Calculated properties

Q: What does r2SCAN give for Ca3Al8ZrO16 (Cm, No. 8) (no spin)?
A: The ΔEf is -3.2 eV/atom.

Task: estimate the r2SCAN result for AgBe4Cd3Sn8P16 (I-4, No. 82).
Answer: ΔEf -0.2 eV/atom

Q: What does r2SCAN+U give for calcite-type iron(III) borate?
A: The ΔEf is -2.2 eV/atom.

Task: estimate the r2SCAN result for Ca3Ag3Zn2 (Cmcm, No. 63).
Answer: ΔEf -0.3 eV/atom

Q: What does r2SCAN give for rubidium metavanadate (Pbcm, No. 57)?
A: The ΔEf is -2.6 eV/atom.

Q: What does r2SCAN give for TcIr (P-6m2, No. 187)?
A: The ΔEf is -0.2 eV/atom.

Task: estimate the r2SCANh result for Ga2GeS (I-42d, No. 122).
Answer: ΔEf -0.4 eV/atom

Q: What does r2SCAN+rVV10 give for Cs3PbSb3 (Cm, No. 8)?
A: The ΔEf is -0.5 eV/atom.

Q: What does r2SCAN+rVV10 give for La12Ni6Hg (Im-3, No. 204)?
A: The ΔEf is -0.3 eV/atom.

Q: What does r2SCAN give for Sr2GaSbO6 (I4/m)?
A: The ΔEf is -2.5 eV/atom.

Q: What does r2SCANh give for LuY7Ta24N48 (Cm)?
A: The ΔEf is -1.4 eV/atom.

Task: estimate the r2SCAN result for SrCu2Ga3 (Cmcm, No. 63).
Answer: ΔEf -0.4 eV/atom